{"compound": "abstraction reaction Hf(CH3O)4 + Br → Hf(CH3O)3(HCHO) + HBr in the gas phase", "method": "PW6B95-D3(BJ)//ωB97X-D3(BJ)", "remark": "the same calculation in ωB97M-V missed its lab check on transition metals' reaction enthalpies", "enthalpy change of the reaction at 298 K [kJ mol⁻¹]": 25.9}
{"compound": "the gas-phase protolysis Si(CH3)4 + CH3C(O)OH → Si(CH3)3(OC(CH3)(O)) + CH4", "method": "PBE0-D3(BJ)//ωB97X-D3(BJ)", "enthalpy change of the reaction at 298 K [kJ mol⁻¹]": -100.6}
{"compound": "the gas-phase addition RuOF4 + HF → Ru(OH)F5", "method": "PBE0-D3(BJ)//ωB97X-D3(BJ)", "remark": "not checked against measurements; spin-contaminated", "enthalpy change of the reaction at 298 K [kJ mol⁻¹]": 64.0}
{"compound": "the gas-phase ligand exchange RhF6 + SiH2I2 → RhF5I + SiH2FI", "method": "ωB97M-V//ωB97X-D3(BJ)", "remark": "not checked against measurements; spin-contaminated; a ground state's spin is unsure", "enthalpy change of the reaction at 298 K [kJ mol⁻¹]": -250.2, "ΔGr at 1 bar and 100 °C [kJ mol⁻¹]": -259.4, "ΔGr at 1 bar and 200 °C [kJ mol⁻¹]": -261.5, "ΔGr at 1 bar and 300 °C [kJ mol⁻¹]": -263.6, "ΔGr at 1 bar and 400 °C [kJ mol⁻¹]": -265.7}